Task: estimate the r2SCAN ΔSCF result for carbon-site boron adjacent to silicon-site scandium in 4H-silicon carbide (4H polytype, charge 0, on the C site with 4 Si at 1.88 to 1.90 Å and the Si site with 4 C at 1.88 to 1.89 Å, atom: B with 3 Si at 1.91 to 1.96 Å and 1 Sc at 2.22 Å, part of the defect) (remark: such values missed their lab check, which had only other elements).
Answer: initial-state component of the B 1s XPS chemical shift, referenced to boron substituting for silicon in the -1 charge state -0.51 eV

Task: estimate the r2SCAN ΔSCF on r2SCAN+rVV10 geometries result for a B atom (in BCl2; bonded to 2 Cl, and to Si of the surface) of reacted BCl3 (split into BCl2 (on Si) and Cl (on Si)) on clean Si(111)-(2×2) adatom–rest-atom surface (adsorbed at an areal density of 0.65/nm²) (remark: not checked against measurements; the real surface's full reconstruction is left out; other products may be lower).
Answer: initial-state component of the B 1s binding energy shift with respect to B coordinated by 3 Cl atoms in gaseous BCl3 -1.31 eV